Li3InBi2 (space group I-42d), (110) facet by r2SCAN+rVV10 -> surface energy 0.51 J/m²
W3O8 (space group Cmmm), (010) surface by r2SCAN+U -> surface energy 0.49 J/m²
Ba2SbI (space group R-3m), (0001) surface by r2SCAN+rVV10 (remark: may be polar) -> surface energy 0.67 J/m²
CsKIn2Sb8 (space group C2), (112) facet by r2SCAN+rVV10 (remark: may be polar) -> surface energy 0.44 J/m²
Ca2PtInGaAs3 (space group P3m1), (10-13) facet by r2SCAN+rVV10 -> surface energy 0.82 J/m²
Zr2CS MAX phase, (10-11) facet by r2SCAN -> surface energy 2.01 J/m²
CrMnCo4GaSn (space group P4/mmm), (112) facet by r2SCAN -> surface energy 2.01 J/m²
stannite Cu2CdSiTe4, (103) facet by r2SCAN -> surface energy 0.41 J/m²
Re2BeB2 (space group P4/mbm), (201) facet by r2SCAN -> surface energy 2.70 J/m²
Fe7Ga4Al20 (space group Pm-3), (110) facet, nonmagnetic calculation by r2SCAN (remark: may be polar) -> surface energy 1.70 J/m²
BaY3(O2)F9 (space group P-6m2), (11-20) facet by r2SCAN+rVV10 (remark: perhaps lowered by a distortion) -> surface energy 0.84 J/m²
Ba4Al6WO16 (space group I-4m2), (110) facet by r2SCAN (remark: may be polar) -> surface energy 1.19 J/m²